Calculated properties

Compound; Space group; Theory; Bulk modulus [GPa]
ZnInPt2; Pmmm; PET-OMAD-S (machine-learned potential); 170
ZnYSr; P4/nmm; DFT-PBEsol; 31
Ti2TaGe6; C222; PET-MAD-S 1.6 (machine-learned potential); 118
WRbCs2O3F3; R3; DFT-PBEsol; 34
Zr2Sc3LaMg2O2; Fmmm; DFT-PBEsol; 93
SnCuPdZr; F-43m; hybrid DFT (HSE06); 141
NbLuMg2O6; R3; SevenNet-0 (machine-learned potential); 148
SiGe4C; P3m1; HSEsol; 99
GaAgTi; Amm2; PET-OMat-S (machine-learned potential); 107
Zn3S2Te; R3m; DFT-PBEsol; 65
NaAuSe2; C2/m; DFT-PBEsol; 34
Os7Re; P-6m2; DFT (r2SCAN); 433
GaCr4; I4/m; hybrid DFT (HSE06); 246
Al2CuAsTe2; I-4m2; DFT-PBEsol; 62
Sc2Cu2SO3; Cm; DFT-PBEsol; 102
HfNbBN; R3m; DFT-PBEsol; 255
FrAu3S2; P-3m1; DFT-PBEsol; 11
NiCo3Rh2Ti2; Fmmm; DFT-PBEsol; 242
Sc2ZnAl3; R-3m; DFT-PBEsol; 92
ordered CdS0.2Se0.8; I-4m2; PET-MAD-S 1.6 (machine-learned potential); 50
ZnLi2SiTe4; I-42m; BLYP+D3(BJ)-ATM; 37
CoCa2O3; P-3m1; hybrid DFT (HSE06); 135
Al2NiPtIr2; P4mm; DFT-PBEsol; 245
CoIrCaSi2; I-4m2; vdW-DF2; 107